Simulation summary

With r²SCAN, harmonic, we obtain for orthorhombic BaLaPd2 (Pmmn, No. 59) a r2SCAN wavenumber of the lowest Γ-point optical phonon (negative when imaginary) of 36 cm^-1, a r2SCAN wavenumber of the highest optical mode at Γ excluding the non-analytical term of 120 cm^-1, a lowest r2SCAN phonon frequency at zone-boundary points q = G/2 (negative if imaginary) of 17 cm^-1, a r2SCAN most negative phonon frequency (0 if no imaginary modes) of 0 cm^-1, a r²SCAN maximum phonon frequency ω_max of 133 cm^-1 and a phonon DOS centroid (r2SCAN) of 78 cm^-1.